DFT results

ZnInGaO4 (IGZO) [R3m, #160], Ca replacing Ga (Ca_{Ga}) by HSE06 (remark: a further charge may be stable; not checked against measurements) -> highest stable charge 0.00 e, lowest stable charge -1 e